DFT results

Task: estimate the PBEsol result for Pt2NiAl3 (P-4m2).
Answer: density of states within about 0.4 eV of the Fermi level 0.511 states/eV per atom

Q: What does PBEsol give for PbGeSi<sub>3</sub> (C2/m)?
A: The density of states within about 0.2 eV of the Fermi level is 0.055 states/eV per atom.

Task: estimate the r2SCAN+rVV10 result for Ni2Se (Cmcm) (+1% uniaxial strain along [001]).
Answer: lattice constant a 3.521 Å, lattice constant b 14.40 Å, lattice constant c 3.617 Å, density 7.109 g/cm³, mean distance to the nearest neighbour 2.288 Å and shortest distance from Ni to its first shell of neighbours 2.276 Å

Task: estimate the PET-OMAD-S (machine-learned potential) result for Lu<sub>2</sub>Ge<sub>2</sub>Te<sub>7</sub> (C2/m).
Answer: formation energy -0.30 eV/atom

Task: estimate the BEEF-vdW result for Ru<sub>2</sub>Ge (P6<sub>3</sub>/mmc).
Answer: formation energy 0.08 eV/atom

Q: What does r2SCAN give for Ga<sub>2</sub>Co<sub>3</sub>Ge (Cmmm) (ferromagnetic (001) sheets with alternating magnetization) (remark: doubtful: it includes the strain energy of another functional's geometry)?
A: The energy relative to the ferromagnetic start is 31.42 meV per Co atom.

Task: estimate the PBEsol result for Ag<sub>6</sub>Au<sub>2</sub>Mn (P-1) (+2% uniaxial deformation along [100], cell otherwise fixed).
Answer: density of states within about 0.2 eV of the Fermi level 0.348 states/eV per atom, spin polarisation near the Fermi level -19.24 %, largest spin moment on one atom 4.130 μB, energy relative to the unstrained cell 3.160 meV/atom and uniaxial stress, positive in tension 3.045 GPa

Q: What does PBEsol give for Mn2PtPdNi2 (P4/mmm)?
A: The volume is 12.9 Å³/atom.